Computed values

amorphous InGaZnO4 of low density (4.75 g/cm³), Zn atom (bonded to 4 O; 2.86 Å from the defect) at an O vacancy (charge +2; the missing O was bonded to 1 Ga and 2 Zn; nearest metals Ga at 2.5 Å, Zn at 2.8 Å, Zn at 2.9 Å, In at 3.0 Å and Ga at 3.7 Å) by LAK on r2SCAN geometries (remark: such values missed their lab check; a learned potential made the glass) → quadrupole coupling C_Q of ⁶⁷Zn 27.5 MHz
a-In–Ga–Zn–O with cation ratio In:Ga:Zn = 1:1:2, Zn atom (bonded to 4 O; 3.47 Å from the defect) at an O vacancy holding one H (charge +1; as H on metal; the missing O was bonded to 2 In and 2 Zn; nearest metals In at 1.9 Å, Zn at 2.5 Å, In at 2.6 Å, Zn at 3.0 Å and Zn at 3.4 Å) by HSE06 on r2SCAN geometries (remark: such values missed their lab check; a learned potential made the glass) → quadrupole coupling C_Q of ⁶⁷Zn 28.7 MHz
a-InZnO (In:Zn = 1:3), Zn atom (bonded to 4 O at 1.93 to 2.06 Å), defect-free quenched configuration #3 by r2SCAN with semicore states (remark: such values missed their lab check; a learned potential made the glass) → quadrupole coupling C_Q of ⁶⁷Zn -14.6 MHz
a-In–Ga–Zn–O with cation ratio In:Ga:Zn = 1:1:4, Zn atom (neighbours O at 1.88, 1.89 and 1.97 Å; nearest metal Zn at 2.95 Å; 2.38 Å from the defect) at an O vacancy (charge +2; the missing O was bonded to 1 In and 3 Zn; nearest metals In at 2.0 Å, Zn at 2.4 Å, Zn at 2.4 Å, Zn at 2.5 Å and Zn at 3.1 Å) by HSE06 on r2SCAN geometries (remark: such values missed their lab check; a learned potential made the glass) → quadrupole coupling C_Q of ⁶⁷Zn 49.2 MHz, field-gradient asymmetry η 0.65